crystal & case & functional & remark & W 4f7/2 binding energy (referenced to the Fermi level, calibrated to one measured line) [eV] & ΔBE(W 4f7/2) vs. the substrate peak [eV] & initial-state part of BE(W 4f7/2) − BE(substrate W 4f7/2) [eV] & final-state term of ΔE_B(W 4f7/2) relative to the substrate peak [eV] \\
\hline
clean W(110) & surface W atom (bonded to 10 W, and to N of the adsorbate; 0.1 Å above the adsorbate-free surface's top heavy atom; one of 2 alike) beside intact adsorbed N2H4, coverage 0.88 per nm² & r²SCAN ΔSCF on r²SCAN+rVV10 geometries & its lab check passed, but had no case like this & 31.25 & -0.14 & 0.03 & -0.17 \\